First-principles data

- Mo(110) (clean surface), surface Mo atom (bonded to 10 Mo, and to F of the adsorbate; level with the adsorbate-free surface's top heavy atom; one of 6 alike) beside reacted NF3 (split into N (on Mo) and 3 × F (on Mo)), θ = 0.89 nm⁻²: RPBE ΔSCF on r2SCAN+rVV10 geometries (remark: its lab check passed, but had no case like this; other products may be lower) Fermi-referenced Mo 3d5/2 XPS binding energy calibrated to a single measured peak 227.81 eV, Mo 3d5/2 core-level shift with respect to the substrate line -0.08 eV